When Cs2NaP [P6_3/mmc] is calculated with r2SCAN+rVV10, the magnetic moment per atom is 0.00 μB per atom.

We ran r2SCAN+rVV10 on K2BaSrSb2 [P-6m2] and found that its magnetic moment per atom is 0.00 μB per atom.

When Li7Rh2Cd4Ge3 [P-4m2] is calculated with DFT-r2SCAN, the magnetic moment per atom is 0.00 μB per atom.

We ran DFT-r2SCAN on Sr2MnO2Cl2 [I4/mmm] and found that its magnetic moment per atom is 0.00 μB per atom.

We ran r2SCAN+rVV10 on RbMoI4 [P21/m] and found that its magnetic moment per atom is 0.00 μB per atom.

We ran r2SCAN+rVV10 on La2Pt3Pb2Bi2 [I-4m2] and found that its magnetic moment per atom is 0.00 μB per atom.

When Ca2NI [R-3m] is calculated with DFT-r2SCAN, the magnetic moment per atom is 0.00 μB per atom.

When Ti5S8 [C2/m] is calculated with DFT-PBE, the magnetic moment per atom is 0.00 μB per atom.

We ran r2SCAN+rVV10 on Cs4BaCl6 [R-3c] and found that its magnetic moment per atom is 0.00 μB per atom.

We ran r2SCAN+rVV10 on BaPb(BO3)2 [R-3] and found that its magnetic moment per atom is 0.00 μB per atom.

We ran DFT-r2SCAN on InOF [Pbcm] and found that its magnetic moment per atom is 0.00 μB per atom.

When Al2O3 [Pbcn] is calculated with DFT-r2SCAN, the magnetic moment per atom is 0.00 μB per atom.